Simulation summary

formula  symmetry  case  theory  remark  E<sub>surf</sub> [J m-2]
(10-10)-oriented trigonal TiNb<sub>2</sub>Ru<sub>3</sub> surface  P-3m1, No. 164  film 3.8 angstroms in thickness  DFT-PBEsol  -  2.7
(101)-oriented tetragonal Cd<sub>2</sub>GeSe<sub>4</sub> surface  I-42m, No. 121  film 15.7 angstroms in thickness  hybrid DFT (HSE06)  -  0.2
PdAgZn2  Fm-3m  (110) surface, 8.7 Å film  TM  doubtful: it includes the strain energy of another functional's geometry  1.4
La2AlSi  P21/m  (110) surface, 10.0 Å film  TM  doubtful: it includes the strain energy of another functional's geometry  1.3
(010)-oriented monoclinic Hg<sub>2</sub>Zn<sub>2</sub>STe<sub>3</sub> surface  Cm, No. 8  film 4.3 angstroms in thickness  hybrid DFT (HSE06)  -  0.1
(010)-oriented monoclinic Al<sub>5</sub>P<sub>2</sub>As<sub>2</sub>Sb surface  Cm, No. 8  film 8.0 angstroms in thickness  SCAN  doubtful: it includes the strain energy of another functional's geometry  0.8
(11-20)-oriented rhombohedral PbSnPo<sub>2</sub> surface  R-3m, No. 166  film 4.6 angstroms in thickness  hybrid DFT (HSE06)  doubtful: it includes the strain energy of another functional's geometry  0.1
(11-20)-oriented rhombohedral Cd<sub>4</sub>ZnSe<sub>2</sub>Te<sub>3</sub> surface  R3m, No. 160  film 6.6 angstroms in thickness  DFT-PBEsol  -  0.3
(100)-oriented tetragonal LaTaGe surface  P4/nmm, No. 129  film 6.1 angstroms in thickness  DFT-PBEsol  -  1.7
Y2CoZn  Fm-3m  (110) surface, 12.0 Å film  DFT (r2SCAN)  -  1.2
(11-20)-oriented trigonal SnSi<sub>3</sub>C<sub>2</sub>Ge<sub>2</sub> surface  P3m1, No. 156  film 3.6 angstroms in thickness  DFT-PBEsol  -  0.8
In3Ga2AsSb4  Imm2  (100) surface, 8.9 Å film  AM05  doubtful: it includes the strain energy of another functional's geometry  0.4